Calculated properties

formula & system & theory & remark & result \\
\hline
methylated amorphous SiO2 with 2.8 Si-CH3/nm² and 1.4 OH/nm² (model of SiOCH) & reaction phenol → OPh* + H* (by O-H scission, opening one of the surface's Si-O bonds), 1.45 nm² of surface per supercell & r2SCAN+rVV10 & this method missed its lab check on barriers; one patch of a glass that a learned potential made; the slab may have a lower form & activation barrier from the adsorbed state 1.17 eV; energy of the transition state with respect to the separated reactants 0.34 eV \\
uncovered Si(100)-p(2×2) with buckled surface dimers & reaction MgCp2 → Mg(C5H5)* + C5H5* (dissociative adsorption), slab model with a 1.18 nm² lateral cell & r2SCAN+rVV10 & this method missed its lab check on barriers & transition-state energy relative to an intermediate 0.69 eV; ETS − E(separated reactants) -1.05 eV; barrier for the back reaction out of an intermediate 0.66 eV \\